crystal & space group & system & method & azimuthally averaged tensile surface stress [N/m] \\
\hline
GaNbCo$_2$(110) slab & No. 225 & outermost layer GaNbCo2, subsurface GaNbCo2 & r²SCAN & 3.4 \\